DFT results

When SrZn$_{2}$InSi (I4mm) is calculated with GGA-PBEsol, the phonon-limited resistivity at 300 K is 17.4 μΩ cm.
We ran GGA-PBEsol on Mg$_{2}$Hf$_{4}$CN (P-3m1) and found that its phonon-limited resistivity at 300 K is 23.9 μΩ cm.
We ran GGA-PBEsol on MgScAuPt (P4mm) and found that its phonon-limited resistivity at 300 K is 15.0 μΩ cm.
We ran GGA-PBEsol on BaCaPtAl (R3m) and found that its phonon-limited resistivity at 300 K is 67.1 μΩ cm.
When Ni$_{2}$SnSb (P-6m2) is calculated with r²SCAN, the phonon-limited resistivity at 300 K is 7.8 μΩ cm.
We ran GGA-PBEsol on Y$_{2}$CuNi (P4/mmm) and found that its phonon-limited resistivity at 300 K is 20.4 μΩ cm.
When HfNbSi (Ima2) is calculated with GGA-PBEsol, the phonon-limited resistivity at 300 K is 28.8 μΩ cm.
We ran r²SCAN on Hf$_{4}$N$_{3}$ (I4/mmm) (constrained to the Nb$_{4}$N$_{3}$ lattice) and found that its phonon-limited resistivity at 300 K is 35.5 μΩ cm.
We ran r²SCAN on Ti$_{3}$In (I4/mmm) and found that its phonon-limited resistivity at 300 K is 37.5 μΩ cm.
We ran GGA-PBEsol on HfNbC (Fmmm) and found that its phonon-limited resistivity at 300 K is 24.2 μΩ cm.
When Pd2GeSi (P4mm) is calculated with GGA-PBEsol, the phonon-limited resistivity at 300 K is 11.8 μΩ cm.
When TaV$_{2}$W$_{2}$Mo (Amm2) is calculated with r²SCAN, the phonon-limited resistivity at 300 K is 10.2 μΩ cm.
When TaNb2CN2 (Amm2) is calculated with GGA-PBEsol, the phonon-limited resistivity at 300 K is 22.7 μΩ cm.
We ran r²SCAN on Zn$_{7}$Rh (Fm-3m) and found that its phonon-limited resistivity at 300 K is 13.6 μΩ cm.
When CuTiP$_{2}$ (P4/nmm) is calculated with GGA-PBEsol, the phonon-limited resistivity at 300 K is 22.2 μΩ cm.
When CaNiGe (P4/nmm) is calculated with GGA-PBEsol, the phonon-limited resistivity at 300 K is 30.5 μΩ cm.
When SrAuZn$_{2}$Ge (I4mm) (constrained to the CaAuZn$_{2}$Ge lattice) is calculated with r²SCAN, the phonon-limited resistivity at 300 K is 11.7 μΩ cm.
We ran GGA-PBEsol on NbRuAl$_{2}$ (P4/mmm) and found that its phonon-limited resistivity at 300 K is 16.5 μΩ cm.
When NbW$_{2}$MoSi$_{8}$ (Cmmm) is calculated with r²SCAN, the phonon-limited resistivity at 300 K is 26.6 μΩ cm.
When NbIr$_{2}$Cu (I4/mmm) is calculated with r²SCAN, the phonon-limited resistivity at 300 K is 12.6 μΩ cm.
When ScPdSn (F-43m) is calculated with GGA-PBEsol, the phonon-limited resistivity at 300 K is 31.8 μΩ cm.
We ran r²SCAN on PtPdNi$_{2}$Si$_{2}$ (P4mm) (+1.6% [001] uniaxial strain) and found that its phonon-limited resistivity at 300 K is 12.5 μΩ cm.
We ran r²SCAN on WMoSiGe3 (Amm2) and found that its phonon-limited resistivity at 300 K is 21.3 μΩ cm.
We ran r²SCAN on HfNb$_{2}$Si$_{6}$ (C222) and found that its phonon-limited resistivity at 300 K is 16.4 μΩ cm.
When Ir$_{2}$PdZn$_{4}$ (I4/mmm) is calculated with r²SCAN, the phonon-limited resistivity at 300 K is 6.8 μΩ cm.
When TiTa3Si2 (Fmm2) is calculated with GGA-PBEsol, the phonon-limited resistivity at 300 K is 32.5 μΩ cm.
When Sc$_{4}$SiSeS$_{2}$ (P2/m) is calculated with GGA-PBEsol, the phonon-limited resistivity at 300 K is 22.4 μΩ cm.
When Hf4CN3 (P-3m1) (on the lattice of Nb4CN3) is calculated with GGA-PBEsol, the phonon-limited resistivity at 300 K is 14.2 μΩ cm.
When ordered Nb$_{0.5}$Ta$_{0.5}$Mo$_{2}$ (Cmmm) is calculated with r²SCAN, the phonon-limited resistivity at 300 K is 4.4 μΩ cm.
We ran r²SCAN on Ti3N2 (R3m) (on the lattice of Hf3N2) (remark: doubtful) and found that its phonon-limited resistivity at 300 K is 314.9 μΩ cm.
We ran GGA-PBEsol on NbW$_{2}$ (Fd-3m) (remark: doubtful: two programs disagree under PBEsol) and found that its phonon-limited resistivity at 300 K is 94.7 μΩ cm.
When Mo$_{2}$C (dimolybdenum carbide) (Pnnm) (constrained to the Nb$_{2}$C lattice) is calculated with GGA-PBEsol, the phonon-limited resistivity at 300 K is 34.0 μΩ cm. In experiments on unstrained Mo2C (phase not stated), the resistivity is 57 μΩ cm.